Calculated properties

Hf₃Zr₃VBi₂ (P6̄2m, hexagonal) by r2SCAN => shortest Hf–V bond length 2.65 Å, shortest Zr–V bond length 3.05 Å, shortest Hf–Bi bond length 3.06 Å
Sr₈Rh₃NbO₁₆ (I4̄2m, tetragonal) by r2SCAN => volume per atom 13.9 A^3/atom
CsTlPuO₄ (Imma, orthorhombic) by r2SCAN => volume per atom 21.5 A^3/atom
YZr₃F₁₅ (C2/c, monoclinic) by r2SCAN => Y-site V_zz -2.89 ×10²¹ V/m², quadrupole asymmetry parameter for yttrium 0.41